Q: What does RPBE ΔSCF on r²SCAN+rVV10 geometries give for a surface Co atom (bonded to 9 Co, and to Cl of the adsorbate; 0.1 Å above the adsorbate-free surface's top heavy atom; one of 3 alike) beside reacted SiHCl3 (split into Cl2Si (on Co), H (on Co) and Cl (on Co)) on bare Co(0001) (coverage 1.19 per nm²) (remark: its lab check passed, but had no case like this; other products may be lower; about the mean of a spin-split line)?
A: The Co 2p3/2 core-level shift with respect to the substrate line is -0.21 eV.

Q: What does RPBE ΔSCF on r²SCAN+rVV10 geometries give for a surface Co atom (bonded to 7 Si, and to Si of the adsorbate; 0.4 Å below the adsorbate-free surface's top heavy atom) beside reacted SiMeCl3 (split into CH3Cl2Si (on Co and Si) and Cl (on Co and Si)) on CoSi2(111) (bare, Si-Co-Si termination) (coverage 0.91 per nm²) (remark: its lab check passed, but had no case like this; other products may be lower)?
A: The Co 2p3/2 core-level shift with respect to the substrate line is 0.24 eV.